First-principles data

Calculations on interstitial C in 2H-WSe2 [P63/mmc] with hybrid DFT (HSE06) yield an ε(0/−1) − E_v of 0.87 eV, an E_c − ε(0/−1) of 0.65 eV, an ε(−1/−2) − E_v of 1.24 eV and an E_c − ε(−1/−2) of 0.28 eV.
Calculations on O on the F site (O_F) in RhZnF5 [C2/c, no. 15] (4e Wyckoff site, (x, y, z) = (0, 0.12, 0.25)) with hybrid DFT (HSE06) yield an ε(0/−1) − E_v of 2.14 eV and an E_c − ε(0/−1) of 1.09 eV.
With r²SCAN+rVV10 with HSE06 band edges, we obtain for Li on Cd's site in Cd3BeTe4 [P-43m] (in the growth that favours it most) a formation energy for E_F in the middle of the band gap of -0.07 eV.
Calculations on N on O's site in BaCl2·H2O [Pnma] with r²SCAN with HSE06 band edges yield an E_ZPL (electron capture, initial charge 0) of 3.62 eV, a relaxation energy for electron capture in charge state 0 of 1.31 eV, an average vibrational quantum for electron capture by a centre of charge 0 of 49 meV, a lower bound on the Huang–Rhys factor S for electron capture in charge state 0 of 26.5, a classical nonradiative multiphonon (NMP) barrier for electron capture in charge state 0 of 1.02 eV and a luminescence peak if a centre of charge 0 captures an electron radiatively of 2.31 eV.
Calculations on a (11-20)-oriented surface of RuSr4O6 [R-3c, no. 167] (top layer 2 Sr, then 2 O, from the bulk band edges) with DFT (r2SCAN) yield an electron affinity of 1.55 eV.
Calculations on Eu on La's site in La2ZnPtO6 [P21/c] with DD-RSH-CAM yield an ε(0/−1) − E_v of 4.03 eV and an E_c − ε(0/−1) of 0.23 eV.
Calculations on the (0001) surface of TlYbS2 [R-3m] (ending in half a plane of Tl over S) with DFT (r2SCAN) yield a directionally averaged tensile surface stress of 0.3 N/m.
Calculations on N on the O site (N_O) in M-Ta3LiO8 (Wyck. 8f, x/a = 0.12, y/b = 0.32, z/c = 0.08) with r²SCAN with HSE06 band edges yield a no. of unpaired electrons for defect charge +2 of 1, a no. of unpaired electrons for defect charge +1 of 0.00 and a no. of unpaired electrons for defect charge -1 of 0.00.
With r²SCAN+U, we obtain for a (11-20)-oriented surface of FeMnLiF6 [P321, no. 150] (top layer half a layer of F, then Li2F2, from the bulk band edges) an IP of 7.41 eV.
With r²SCAN with HSE06 band edges, we obtain for a Zr-on-Si antisite defect (Zr_Si) in ZrK2Si3O9 [P63/m, no. 176] (in the growth regime where the defect forms most readily) (remark: further charges may be stable) a formation energy for E_F in the middle of the band gap of 2.09 eV.
Calculations on a (100)-oriented surface of příbramite (copper antimony diselenide) (top layer 2 Se, then Sb) with r²SCAN+rVV10 yield a vertical relaxation of surface selenium (negative towards the centre of the slab) of 0.13 Å.
With r²SCAN with HSE06 band edges, we obtain for an O vacancy (V_O) in alpha-niobium dioxide (Wyck. 16f, x/a = 0.12, y/b = 0.01, z/c = 0.26) (remark: further charges may be stable; The perfect crystal gains by a distortion that a defect or a carrier set off in another calculation, so it is probably unstable at 0 K, and these numbers are for the undistorted form) a ZPL position for hole capture by a center of charge 0 of 0.87 eV, a structural relaxation energy after a defect of charge 0 captures a hole of 0.24 eV, an average phonon energy for hole capture in charge state 0 of 41 meV, a HR factor S, lower limit (h⁺ capture, charge state 0) of 5.9, a classical hole capture barrier from the configuration coordinate diagram (initial charge 0) of 0.40 eV and an emission peak energy for radiative hole capture in charge state 0 of 0.62 eV.
With r²SCAN with HSE06 band edges, we obtain for a W vacancy (V_W) in wolframite-type zinc tungstate (remark: further charges may be stable) an ε(−2/−3) − E_v of 3.31 eV, an E_c − ε(−2/−3) of 1.07 eV, an ε(−3/−6) − E_v of 3.39 eV and an E_c − ε(−3/−6) of 1.00 eV.
With DFT (r2SCAN), we obtain for a (10-10)-oriented surface of NiMn3 [P63/mmc, no. 194] (top layer MnNi, then 2 Mn) a directionally averaged tensile surface stress of -1.1 N/m.
With hybrid DFT (HSE06), we obtain for a N vacancy (V_N) in hexagonal boron nitride a PL FWHM (300 K, hole capture, initial charge 0) of 0.69 eV.
Calculations on Li on Cu's site in NaLi2CuBr4 [I-42m] (in equilibrium with the phases into which the crystal would decompose) with r²SCAN+rVV10 with HSE06 band edges (remark: Its formation energy is below zero at every Fermi level, so either the crystal takes up this defect in bulk, or a competing phase that would limit it isn't listed) yield a formation energy for E_F in the middle of the band gap of -0.12 eV.